Calculated properties

HSEsol predicts that a thin film exposing the (10-10) face of Mg5Bi intermetallic (~8 Å thick ({11-20} of the parent hexagonal lattice), outermost Mg replaced by In) (remark: doubtful) has a density of states within about 0.2 eV of the Fermi level of 0.301 states/eV per atom.
r2SCAN gives the (100) surface of Rh5Pt2 (space group I4/mmm) (4.0 Å film) a density of states within about 0.2 eV of the Fermi level of 2.083 states/eV per atom.
PBEsol predicts that the (111) surface of MgGa3 (space group Pm-3m) (11.9 Å film) has a density of states within about 0.2 eV of the Fermi level of 0.369 states/eV per atom.
r2SCAN+SOC gives Pt3Cu2 (space group R-3m) a density of states within about 0.2 eV of the Fermi level of 0.729 states/eV per atom.
PBEsol predicts that Ag4Al3 intermetallic (space group Immm) has a density of states within about 0.2 eV of the Fermi level of 0.285 states/eV per atom.
r2SCAN gives the (10-10) face of Ti3MoAl2 intermetallic (space group P-3m1) (d_slab = 3.9 Å) a density of states within about 0.2 eV of the Fermi level of 1.214 states/eV per atom.
PBEsol gives the (001) surface of Pd8Al (space group I4/mmm) (3.9 Å film) a density of states within about 0.2 eV of the Fermi level of 1.394 states/eV per atom.
vdW-DF2 predicts that the (001) face of Ca2RhF8 (calcium rhodium fluoride) (space group C2/m) (d_slab = 12.7 Å) has a density of states within about 0.2 eV of the Fermi level of 0.546 states/eV per atom, a spin polarisation near the Fermi level of -97.57 % and a largest spin moment on one atom of 0.653 μB.